Simulation summary

r2SCAN predicts that P at the Σ3 (111)[1-10] symmetric tilt grain boundary (coherent twin) in fcc Ir (1.3 solute atoms per nm²) (remark: this method missed its lab check) has a most negative segregation energy among the sites, from the most stable site in bulk Ir (negative = attractive) of -0.18 eV.